DFT results

1. La2Ag2SiAl (space group P3m1): PET-OMat-S (machine-learned potential) bulk modulus 62 GPa
2. HfNbCu (space group P4/nmm): PBEsol bulk modulus 150 GPa
3. Sr2BaPbS4 (space group P2/m): PBEsol bulk modulus 53 GPa
4. ordered AlP0.75As0.25 (space group P-4m2): MACE-MPA-0 (machine-learned potential) bulk modulus 94 GPa
5. Ca2Ag3Ga (space group Cm): PET-OMat-S (machine-learned potential) bulk modulus 48 GPa
6. Ba2CdBiAs (space group Cmc21): MACE-MPA-0 (machine-learned potential) bulk modulus 27 GPa
7. YRh3Ga2 (space group P6/mmm): HSE06 bulk modulus 161 GPa
8. In3GaAlN5 (space group R3m): PBEsol bulk modulus 153 GPa